Au$_{5}$Sc$_{4}$Ca(105) surface (space group No. 123) by r²SCAN → WF 3.52 eV
Sc$_{2}$SiTe(10$\bar{1}$4) surface (space group No. 166) by r2SCAN+rVV10 → WF 4.31 eV
Pt$_{2}$Sr$_{3}$(11$\bar{2}$0) surface (space group No. 148) by r2SCAN+rVV10 → WF 2.62 eV
Sc$_{5}$SbSe$_{4}$(105) surface (space group No. 71) by r²SCAN → WF 3.32 eV
InPd$_{7}$Ge$_{2}$(112) surface (space group No. 139) by r²SCAN → WF 4.58 eV
Zr$_{2}$C(0001) surface (space group No. 164) by r²SCAN → WF 4.52 eV
B2 AuMg(221) surface (space group No. 221) by r²SCAN → WF 3.91 eV
V$_{2}$Sc$_{3}$Si$_{3}$(10$\bar{1}$0) surface (space group No. 193) by r²SCAN → WF 3.29 eV